Computed values

Cu2FeSc8 (C2/m, monoclinic) | HSE06 hybrid DFT | electronic density of states near the Fermi level (within about 0.4 eV): 0.405 states/eV per atom
MnBi2Te4 (P-1), neutral Bi vacancy (7-fold site), 28-atom cell | DFT (PBEsol) (remark: not the ground state) | total spin moment per cell: 17 μ_B | maximum site-projected spin moment: 4.074 μ_B
Ni6ZrGe6 (P-31m, trigonal), neutral Zr on the Ge site (site 1 of 3), 39-atom cell, from the pure elements | HSE06 hybrid DFT (remark: doubtful: it includes the strain energy of another functional's geometry) | ΔEf: 1.08 eV
Ni2Co2Pd2Si3 (Amm2, orthorhombic) | SevenNet-0 (machine-learned potential) | Debye temperature from elastic wave velocities: 369.9 K